Simulation summary

At the optB88-vdW//rev-vdW-DF2 level, NH adsorbed on Rh(111) already carrying 4.0 C adatoms per square nanometre (periodic surface cell of 1.01 square nanometres) (remark: the same calculation in rev-vdW-DF2 missed its lab check on clean surfaces; the layer rearranges into a higher form than its reference, and a lower one may exist) shows a formation energy referenced to gas-phase NH₃ and H₂ of 0.08 eV and an adsorption energy difference from the bare surface (positive if weaker) of 0.32 eV.
According to ωB97M-V//ωB97X-D3(BJ), the dissociation of rearranged MnO₃⁺ into MnO₂ and O⁺ in the gas phase (remark: not checked against measurements; unsure, as CCSD(T) disagrees; the double hybrid and the other functionals disagree; spin-contaminated) has a dissociation energy D_0 of 7.10 eV.
According to r²SCAN + transition-state theory, an O vacancy in amorphous In-Ga oxide (In:Ga = 3:1) (mean over samples) (remark: a learned potential made the glass; not checked against measurements) has a log₁₀(D / cm² s⁻¹) at 100 °C for E_F = E_CBM, including trapping at q = 0 of -20.1, a log₁₀(D / cm² s⁻¹) at 200 °C for E_F = E_CBM, including trapping at q = 0 of -16.1, a log₁₀(D / cm² s⁻¹) at 300 °C for E_F = E_CBM, including trapping at q = 0 of -13.5 and a log₁₀(D / cm² s⁻¹) at 400 °C for E_F = E_CBM, including trapping at q = 0 of -11.7.
At the a collision-limit estimate on r²SCAN-D4//PBE0-D3(BJ) level, the gas-phase reaction TaCl5(NMe3) → TaCl5 + NMe3 (remark: not checked against measurements) shows an upper bound on log10(k∞/s⁻¹) at 200 °C of 8.6, an upper bound on log10(k∞/s⁻¹) at 300 °C of 10.3 and an upper bound on log10(k∞/s⁻¹) at 400 °C of 11.5.